a-HfO2 with a surface OH coverage of 6.7 per nm², reaction OctPO3H2* → OctPO3H2 at a full inhibitor layer of octylphosphonic acid (bound by OctPO3H2 + OH* → PC8H17O3* + H* + H2O; 5.0 per nm²), 1.19 nm² of surface per supercell
functional: transition-state theory on optB88-vdW//r2SCAN+rVV10
remark: r2SCAN+rVV10 missed its lab check on layers' densities and losses; from a constrained structure, not a true saddle; one patch of a glass that a learned potential made; with estimated vibrations
E_a(forward, 250 °C) in the Arrhenius rate law: 0.33 eV
log10[k₊ (s⁻¹)] for the forward reaction at 250 °C: 10.3

bare W(110), reaction C7H18NSi* → CH2* + C6H16NSi* at a full inhibitor layer of (diethylamino)trimethylsilane (bound by SiMe3(NEt2) → SiC7H18N* + ½ H2; 2.0 per nm²), 1.48 nm² cell
functional: transition-state theory on rev-vdW-DF2//r2SCAN+rVV10
remark: r2SCAN+rVV10 missed its lab check on layers' densities and losses; with estimated vibrations
E_a(forward, 250 °C) in the Arrhenius rate law: 0.06 eV
log10[k₊ (s⁻¹)] for the forward reaction at 250 °C: 12.1
log10 of the one-way (forward) rate per site in s⁻¹ at 250 °C, with no reverse reaction: 12.0